## a-TiO2 with an OH site density of 4.1 sites/nm², reaction C5H7O2* + H2O → Hacac + OH* at a full inhibitor layer of acetylacetone (enol) (bound by Hacac + OH* → C5H7O2* + H2O; 2.0 per nm²), 1.46 nm² cell, gas at 10 Pa
transition-state theory on HSE06-D3(BJ)//r2SCAN+rVV10 results
remark: r2SCAN+rVV10 missed its lab check on layers' densities and losses; one patch of a glass that a learned potential made
kB T² d ln k/dT for the reaction from the adsorbed state at 250 °C: 0.69 eV
log10 of the rate constant from the adsorbed state in s⁻¹ at 250 °C: 5.5
log10 kr (reverse reaction, kr in s⁻¹) at 250 °C: 11.7
Arrhenius activation energy for desorption of the gaseous product at 250 °C: 0.74 eV
decadic logarithm of the rate constant for release of the gaseous product from the surface in s⁻¹ at 250 °C: 11.2
log10 of the reactive sticking coefficient at 250 °C: -5.6

## perovskite-type SrTiO3 in which zirconium replaces 1 of the titanium atoms in 4 formula units, (001) film at +3% biaxial strain, space group P1, pseudocubic axes a ≤ b
PBEsol results
remark: not checked against measurements; for one orientation of the dopants; omits the quantum motion that keeps real SrTiO3 non-polar; includes local shifts around the defects
avg. Ti polar shift ∥ a: 0.149 angstrom
b component of the average Ti polar displacement: 0.153 angstrom
average Ti polar off-centering along c: 0.021 angstrom

## GaInO4Zn [R3m], Cd_In, with the pure elements as reservoirs
r2SCAN with HSE06 band edges results
remark: not checked against measurements
formation energy ΔEf with the Fermi level at the center of the bandgap: 2.74 eV
preferred defect charge q with the electron chemical potential at mid-gap: -1 e

## otherwise clean Si(001)-2×1 in which one C atom sits in the nearest like top site that has no bond to the site, reaction SiH2Cl* → SiHCl* + H* (decomposition of an adsorbed fragment; the group's H moves to a surface Si atom that is three or more bonds from its site, and its Si atom bonds to a surface C atom that is two bonds from its site) at the two atoms of one dimer (Si-SiH2Cl and Si-Cl), 2.36 nm² cell
r2SCAN+rVV10 results
remark: not checked against measurements; the reference surface relaxed to a lower form
ΔE_rxn: -0.44 eV
ΔE to the best-site product found: -0.79 eV

## a polycrystalline θ-CuAl2 interconnect line with a 1 nm nonconducting liner, trench twice as deep as wide, 295 K, diffuse walls, no grain boundaries
LAK + a Boltzmann-Landauer line model results
remark: not checked against measurements; some of the line model's inputs missed their lab checks
interconnect line resistance per unit length, trench width 12 nm: 497 Ω/μm

## gaseous WO2F, name: fluorodioxotungsten
ωB97X-D3(BJ) results
harmonic frequency 1 of 6 (lowest to highest): 114 1/cm
harmonic frequency 2 of 6 (lowest to highest): 210 1/cm
harmonic frequency 3 of 6 (lowest to highest): 337 1/cm
harmonic frequency 4 of 6 (lowest to highest): 689 1/cm
harmonic frequency 5 of 6 (lowest to highest): 1024 1/cm
harmonic frequency 6 of 6 (lowest to highest): 1081 1/cm

## interstitial O in amorphous In-Zn-O with an In/Zn atomic ratio of 1/3, at a site where it rests at charge 0 as a peroxide ion, with O bonded to Zn at 1.98 Å, In at 2.13 Å, and O bonded to Zn at 1.95 Å, Zn at 2.16 Å, Zn at 2.19 Å
DD-PBE0 results
remark: a learned potential made the glass; not checked against measurements, and a related check on crystals missed; one site in one model
(0/2−) charge transition level below the CBM: 1.08 eV
(0/2−) charge transition level above the VBM: 1.71 eV

## a-SiO2 with an OH site density of 4.1 sites/nm², reaction O-H* + AlCl3 → O-AlCl2* + HCl at a full inhibitor layer of (dimethylamino)trimethylsilane (bound by SiMe3(NMe2) + H* → SiC3H9* + C2H7N; 2.8 per nm²), 1.45 nm² cell
optB88-vdW//r2SCAN+rVV10 results
remark: not checked against measurements; one patch of a glass that a learned potential made; the slab has a lower form
ETS − E(separated reactants): 0.39 eV
Ea from the adsorbed state: 1.27 eV
ETS(inhibited) − ETS(uninhibited), each at its best site: 1.47 eV
ΔE_rxn (separated reactants → separated products): -0.51 eV

## PtAl [P213], free-standing 0.56 nm thick (111) film, 8 atomic layers, unlike faces with the top one Pt-terminated and cut 0.87 Å above the next Al layer
r2SCAN results
DOS at EF: 0.368 states/(eV atom)

## β-Ga2O3 [C2/m], Li on Ga's site, on the 4i site with 4 O neighbours at a mean 1.85 Å
r2SCAN results
remark: this charge state isn't settled
net atomic charge of Li from Bader analysis, defect charge state +4: 0.89 e
net atomic charge of Li from Bader analysis, defect charge state +3: 0.89 e
net atomic charge of Li from Bader analysis, defect charge state +2: 0.90 e
net atomic charge of Li from Bader analysis, defect charge state +1: 0.89 e
net atomic charge of Li from Bader analysis, defect charge state 0: 0.89 e

## Si(100)-(2×1), with one F on each dimer atom, one impact of a neutral 25 eV Ar atom, incident along the normal, on a line that passes 1.31 Å from Si 2.5 Å below the top and 0.63 Å from Si 3.9 Å below the top, slab at 0 K
r2SCAN+rVV10 on r2SCAN geometries results
remark: not checked against measurements; one trajectory, not a mean
lasting energy change (of the relaxed slab holding the Ar and whatever left it, at rest, over the untouched slab and the free projectile): 4.90 eV

## SiO2 on Si(001) (model 2), Si atom (bonded to 1 F at 1.61 Å and 3 Si at 2.31 to 2.42 Å; bonded to the added F; 1.5 Å into the Si from the interface) at an O vacancy with added 2 F (charge 0; 0.4 Å into the amorphous SiO2 from the interface) in a stack
PBEsol ΔSCF on HSE06 geometries results
remark: atoms' shifts narrowly missed their lab check; one small model of the interface; the frozen core made Si's shifts 12% too large in test molecules
Si 2p core-level binding-energy shift ΔEB from the average peak position inside the pristine silicon: 1.00 eV
initial-state contribution to the Si 2p core-level shift relative to the mean line position inside the defect-free Si: 0.66 eV
ΔBE(Si 2p), final-state term, w.r.t. mean line inside defect-free Si: 0.34 eV

## C [Fd-3m], Be on C's site next to interstitial H, charge -1, Cs symmetry, local vibrational mode: the 2nd highest of 3
PBEsol at r2SCAN's lattice results
harmonic frequency: 1655 1/cm

## Mn_5 on TiN(111) whose next N layer is fully replaced by NH, lowest flat-lying form
r2SCAN+rVV10 results
remark: an idealized termination
minimum Mn-Mn interatomic distance in the cluster: 2.90 angstrom
shortest adsorbate–N(surface) distance: 2.11 angstrom
overall charge state of the cluster from Bader charge analysis: 3.74 e
net spin magnetization of the cluster by Hirshfeld partitioning: 5.1 μ_B
cluster adhesion energy referenced to the unrelaxed gas-phase cluster in its supported shape (positive means bound): 8.79 eV

## amorphous Si3N4 film surface with NH2 and NH site densities of 4.3 and 4.3 nm⁻², respectively, H2O adsorbed on a full inhibitor layer of pivalic acid (bound by tBuCOOH + NH2* → C5H9O2* + NH3; 3.4 per nm²), 1.16 nm² cell
r2SCAN+rVV10 results
remark: one patch of a glass that a learned potential made; the slab has a lower form
shortest adsorbate–surface O–H distance (O of the adsorbate, H of the surface): 1.79 angstrom
shortest adsorbate–surface H–O distance (H of the adsorbate, O of the surface): 1.82 angstrom
Bader charge of the adsorbate: 0.00 e

## Si0.5Ge0.5(100)-(2×1):H (1 H per dimer atom), butanethiol adsorbed, 1.22 nm² cell
rev-vdW-DF2//r2SCAN+rVV10 results
remark: not checked against measurements; one random arrangement of the alloy
E_ads of the molecule (negative = bound): -0.38 eV

## amorphous In-Ga-Zn oxide (In:Ga:Zn = 4:1:1), In atom (bonded to 5 O at 2.05 to 2.19 Å), defect-free, quenched sample 3
r2SCAN results
remark: such values missed their lab check, which had only other elements; a learned potential made the glass
¹¹⁵In quadrupolar coupling constant C_Q: -184 MHz
electric field gradient asymmetry parameter: 0.79

## a bilayer of WSSe (S-W-Se from the bottom) on MoSSe (Se-Mo-S from the bottom) with its upper layer shifted 5/6 of the cell's long diagonal from AbA AcA stacking, sites lettered from the bottom, anions in capitals, strained to a common lattice, AbA BaB is at 1/3
r2SCAN+rVV10 results
remark: not checked against measurements
energy difference ΔE with respect to the AbA BaB stacking order: 46.91 meV per unit cell
perpendicular distance between facing atomic planes of neighbouring layers: 3.447 angstrom
change in electrostatic potential from the bottom vacuum to the top vacuum: -1.2 mV

## the gas-phase dissociative electron attachment e⁻ + La(SiH3)3 → La(SiH3)2 + SiH3⁻
ωB97M-V//ωB97X-D3(BJ) results
remark: not checked against measurements
Eth (thermochemical, 0 K): 0.89 eV

## cyclic surface species [C(C(CH)(CH3))CHCHC(CH2)CHCH] on Ru(0001)
rev-vdW-DF2 results
net QTAIM charge on the adsorbate: -0.88 e
adsorption-induced work function change at a coverage of one adsorbate per 1.59 nm²: -0.90 eV
largest harmonic frequency of the adsorbed species: 3085 1/cm

## SiH2(NMe2)2 adsorbed on bare Mo(110), coverage 0.89 per nm², intact
r2SCAN+rVV10 results
surface deformation energy: 0.19 eV
molecular deformation energy on adsorption: 1.82 eV
interaction energy between the distorted adsorbate and distorted surface: -5.52 eV
non-local van der Waals contribution to the adsorption energy: -0.74 eV

## Pbcn-phase HfO2 with Sr substituting 3.12% of the cations, compensated by O vacancies at 1.56% of O sites, clamped to the polar phase's (001) plane at -2% biaxial strain, in its own lowest orientation, one quasi-random Hf31SrO63 cell
r2SCAN+rVV10 results
remark: not checked against measurements
short lattice constant of the pseudocubic cell: 4.922 angstrom
intermediate-length cell edge in the pseudocubic setting: 5.138 angstrom
longest cell edge in the pseudocubic setting: 5.684 angstrom

## a-GaZnO (Ga:Zn = 1:1), O atom (bonded to 2 Ga and 1 Zn; 3.41 Å from the defect) at interstitial H (charge -1; as H on metal; nearest metals Zn at 1.6 Å, Ga at 2.6 Å, Zn at 2.6 Å, Zn at 3.0 Å and Ga at 3.1 Å)
r2SCAN results
remark: such values missed their lab check; a learned potential made the glass; usually not the lowest form at this charge; the sign means little, as η is near 1
C_Q (e²qQ/h) of ¹⁷O: -4.88 MHz
electric field gradient asymmetry parameter: 0.92

## CoSi2(111) without adsorbates, its outer trilayer consisting of one Co plane between two Si planes, C atom (bonded to 3 F and C; 2.7 Å above the adsorbate-free surface's top heavy atom) of intact adsorbed hexafluoroacetylacetone (enol), coverage 0.91 per nm²
r2SCAN ΔSCF on r2SCAN+rVV10 geometries results
remark: its lab check passed, but had no case like this
carbon 1s electron binding energy below the Fermi level after calibration against a single experimental peak: 291.39 eV

## splitting of the Ti–N bond of Ti(OH)3-NH2 (a molecular model of the oxidised surface of titanium nitride) on reaction with HCl in water, 3 further explicit waters, etchant at 1 mol/L, its parts already together, a path on which the metal first binds the new group
B3LYP-D4/C-PCM results
remark: this method missed its lab check; a lower path may exist; the metal has fewer neighbors than in many solids, so may react far more easily than its film; the metal may hold too few waters; ωB97M-V's barriers on metals are below measured ones
ΔG at 25 °C from the lower to the upper of the two points defining the ωB97M-V barrier: 103.5 kJ mol⁻¹

## cubic InP [F-43m], P_i, charge +2, spin 1/2, about C3v symmetry, nucleus: In with 5 P at 2.50 to 2.91 Å, 2.91 Å from the atom with the most spin, mean of 3 alike
r2SCAN on HSE06 geometries results
remark: this charge is never the stable one
Voronoi spin population of the atom: 0.009 electrons

## amorphous HfO2 with 6.7 OH per nm², methoxo(methyl)bis(methylcyclopentadienyl)hafnium adsorbed on a full inhibitor layer of acetylacetone (enol) (bound by Hacac + OH* → C5H7O2* + H2O; 3.3 per nm²), less one molecule per cell,, 1.19 nm² cell
optB88-vdW//r2SCAN+rVV10 results
remark: not checked against measurements; one patch of a glass that a learned potential made
E_ads of the molecule (negative = bound): -1.12 eV

## amorphous indium gallium zinc oxide with an atomic ratio of In:Ga:Zn = 3:2:1, In atom (neighbours O at 2.13, 2.16, 2.20, 2.21, 2.23 and 2.36 Å; nearest metal Ga at 3.16 Å; 2.63 Å from the defect) at interstitial H (charge 0; as H on metal; nearest metals Ga at 1.9 Å, In at 2.4 Å, In at 2.5 Å, In at 2.6 Å and Ga at 2.9 Å)
LAK on r2SCAN geometries results
remark: a learned potential made the glass; the isotropic part lacks core polarization; this form is never the stable one in HSE06
isotropic hyperfine interaction with the indium-115 nucleus: -38.4 MHz
weakest principal hyperfine coupling to the indium-115 nucleus: -36.0 MHz
¹¹⁵In hyperfine interaction along the principal axis of second-strongest coupling: -38.0 MHz
principal value of A(¹¹⁵In) with the largest magnitude: -41.1 MHz

## B-doped layered hexagonal GaN (12.5% of cation sites, layers held flat), stress-free, one quasi-random Ga42B6N48 cell
r2SCAN results
remark: not checked against measurements
unit-cell edge length a: 3.161 angstrom
c: 5.148 angstrom

## inner-sphere complex formation in water ([Ru(H2O)6]³⁺ + I⁻ ⇌ [RuI(H2O)5]²⁺ + H2O)
PBE0-D3(BJ)/SMD//B3LYP-D4 with 12 explicit outer waters results
remark: the same calculation in ωB97M-V/SMD missed its lab check; the method's mean absolute error on like measurements is 2.2 log units
log stability constant (log₁₀ K) at 25 °C: 3.0

## CH3N(C)CH2CH2N(CH2)CH3 on Al/Ni-terminated NiAl(110)
r2SCAN+rVV10//rev-vdW-DF2 results
remark: the same calculation in rev-vdW-DF2 missed its lab check
formation energy E_f with respect to gaseous CH4, NH3 and H2: 7.28 eV

## fragmentation of gaseous GaF(OH)2 into GaF(OH) and OH⁻ upon electron capture
B2GP-PLYP-D3(BJ)//ωB97X-D3(BJ) results
remark: not checked against measurements
Eth (thermochemical, 0 K): 2.57 eV